First-principles data

## amorphous Ga-Zn-O with Ga:Zn = 5:1, 14 O atoms (those within 4 Å of the defect) at an O vacancy holding one H (charge -1; as H on metal; the missing O was bonded to 3 Ga; nearest metals Ga at 1.9 Å, Ga at 2.0 Å, Ga at 2.5 Å, Ga at 2.9 Å and Zn at 3.0 Å)
r2SCAN results
remark: not checked against measurements; a learned potential made the glass; metals trap two of the electrons; includes a lasting rearrangement of the glass; without the cell's charged background, about 0.2 eV higher per unit of positive charge
average defect-induced change in the initial-state O 1s binding energy of the same atoms: -0.21 eV

## hydroxylated monoclinic HfO2(001), with 7.6 bridging OH per nm², O atom (bonded to O and Hf of the surface; accepting an H bond from O) of adsorbed atomic O, coverage 0.95 per nm²
HSE06 ΔSCF on r2SCAN+rVV10 geometries results
remark: its lab check passed, but had no case like this; less sure, as electrons probably drifted into a level that the hole pulls down
EB(O 1s) (adsorbate-free surface E_vac = 0, calibrated to one experimental line): 536.84 eV
ΔEB(O 1s) relative to the substrate line: 1.53 eV

## amorphous Ga-Zn oxide (Ga:Zn = 2:1), O atom (bonded to 2 Ga and 1 Zn; 2.65 Å from the defect) at an O vacancy with one H 4.1 Å away (charge -1; as H on metal; the missing O was bonded to 2 Ga and 1 Zn; the metals nearest to the vacant site are Zn at 1.3 Å, Ga at 1.4 Å, Ga at 2.5 Å, Ga at 3.3 Å and Ga at 3.7 Å)
LAK on r2SCAN geometries results
remark: such values missed their lab check; a learned potential made the glass; metals trap two of the electrons; includes a lasting rearrangement of the glass
¹⁷O quadrupole coupling constant (C_Q): 4.90 MHz

## molybdenum hemicarbide (space group Pbcn, orthorhombic), solute Zn atoms, rich limits set by the pure elements or spontaneous vacancies, ignoring other compounds
r2SCAN results
remark: this method missed its lab check
equilibrium activation energy for diffusion by the Mo vacancy mechanism, relative to its most stable site (Mo-rich limit): 5.03 eV
equilibrium activation energy for diffusion by the Mo vacancy mechanism, relative to its most stable site (C-rich limit): 4.77 eV

## aqueous conversion of [Ta(C2O4)2(OH)2(H2O)]⁻ (pentagonal bipyramidal, singlet, ligand bound by 4 carboxyl O) to [Ta(C2O4)2(OH)2]⁻ (octahedral, singlet, ligand bound by 4 carboxyl O), balanced by liquid water; ligand, in any protonation state: oxalate
ωB97M-V/SMD//B3LYP-D4 with no outer waters results
remark: not checked against measurements
standard ΔG at 25 °C: -12.0 kJ/mol

## amorphous In-Ga-O with In:Ga = 1:5, O atom (bonded to 1 In and 2 Ga; 3.82 Å from the defect) at interstitial H (charge -1; as H on metal; nearest metals Ga at 1.6 Å, In at 2.3 Å, Ga at 3.0 Å, In at 3.1 Å and Ga at 3.2 Å)
LAK on r2SCAN geometries results
remark: such values missed their lab check; a learned potential made the glass; usually not the lowest form at this charge
¹⁷O quadrupole coupling constant (C_Q): 3.41 MHz

## tungsten silicide (space group I4/mmm, tetragonal), Sb diffusing interstitially
RPBE on r2SCAN geometries results
remark: not checked against measurements
activation energy for migration within the (001) plane: 2.80 eV
Em (3D), upper bound: 3.74 eV

## tetragonal SrTiO3 (space group I4/mcm), Cr on Ti's site, charge 0, spin 1, about C1 symmetry, nucleus: Ti with 6 O at 1.87 to 2.06 Å, 3.86 Å from the atom with the most spin, mean of 2 alike
HSE06 results
remark: not checked against measurements; some of the distortion may be the host's own
quadrupole coupling constant eQV_zz/h for titanium-47: 3.94 MHz
quadrupolar asymmetry parameter ηQ: 0.38

## CO₂ adsorbed on silicon (100)-(2×1) with one NH₂ and one H on every dimer, the NH₂ groups lined up on the same side of the row, coverage 0.85 per nm², reacted: 1 of its O on 1 Si, its C on 1 Si, inserted into a surface bond, and in the surface 1 Si-Si bond opened
ωB97M-V//r2SCAN+rVV10 results
remark: not checked against measurements; other products may be lower
adsorption energy with surface reaction, referenced to the gas-phase molecule (exothermic negative): -0.87 eV

## H₂ adsorbed on the (0001) surface of ruthenium precovered with 1.9 hfac per nm², 1.59 nm² cell, hfac: hexafluoroacetylacetonate
optB88-vdW//rev-vdW-DF2 results
remark: the same calculation in rev-vdW-DF2 missed its lab check on clean surfaces
ΔE_ads (negative for stable adsorption): -0.51 eV

## t-KNbO₃(001) (space group P4mm) between VN(001) electrodes in short circuit, 16 cation planes thick, ending in NbO2 below and KO above, rock-salt VN strained to fit the film, started as one domain, polarized away from the top interface
r2SCAN+rVV10 results
remark: not checked against measurements; carriers spilled into the film in r2SCAN+rVV10, so barriers and fields reflect a pinned band edge, not the interface
zero-field polarization along the film normal for the mid-film geometry: 36.9 μC cm⁻²

## clean Ni(111) single-crystal surface, ordered monolayer of the amine C6H7N (R-NH2 → RNH2*, R = phenyl), 3.85 molecules per nm², 2 per cell
r2SCAN+rVV10 on rev-vdW-DF2 geometries results
remark: not checked against measurements
monolayer formation energy per molecule from the uncoated substrate and the vapor (negative values favorable): -1.23 eV
φ (uncoated substrate): 5.01 eV

## indium monoantimonide (space group F4̄3m, cubic), in shear on (111) along [-1-12], other stresses relaxed
PBEsol results
true shear stress τ at γ = 21%: 3.64 GPa
true shear stress τ at γ = 24.5%: 3.96 GPa
true shear stress τ at γ = 26.7%: 4.01 GPa
true shear stress τ at γ = 28%: 4.00 GPa
true shear stress τ at γ = 29.8%: 3.90 GPa
true shear stress τ at γ = 31.5%: 3.60 GPa

## N_O defect near the interface between amorphous SiO₂ and the amorphous InGaZnO₄ beneath it, 2.5 Å into the amorphous InGaZnO4 from interface 1, at a site bonded to 1 Ga + 1 In + 1 Zn
HSE06 results
remark: one site in one model
net spin moment, q = +1: 0.00 μ_B
d_min of the N atom (bond to O, q = +1): 1.498 angstrom
IAO partial charge on N (charge state +1): -0.74 e

## hydroxylated (101) face of α-cristobalite SiO₂ with 4.9 OH nm⁻² present as single silanols, band of the C-H stretch of CH bonded to two C and Ir (4 modes per cell) at the reacting site after the step O-H* + Ir(MeCp)(chd) → O-Ir(chd)* + MeCpH (chd = 1,3-cyclohexadiene), 1.6 nm² cell
r2SCAN+rVV10 results
remark: such values missed their lab check in r2SCAN+rVV10; the product may have lower forms
lowest harmonic frequency in the band: 3111 cm⁻¹
upper end of the band's harmonic frequency range: 3176 cm⁻¹
harmonic wavenumber ν̃ probed by a surface-normal electric field: 3172 cm⁻¹
ν̃_harm for in-plane polarised light: 3130 cm⁻¹

## Si₄O₅N₂/Si(001), O atom (bonded to 2 Si at 1.62 to 1.68 Å with an angle of 129°; 2.1 Å from the defect's centre; 5.3 Å into the amorphous Si4O5N2 from the other interface) at a Si dangling bond (backed by two N and one O) with added Cl (charge 0; 4.2 Å into the amorphous Si4O5N2 from the interface) in a stack
r2SCAN ΔSCF on HSE06 geometries results
remark: atoms' shifts narrowly missed their lab check; one small model of the interface
O 1s core-level shift relative to the same atom in the defect-free structure: 0.27 eV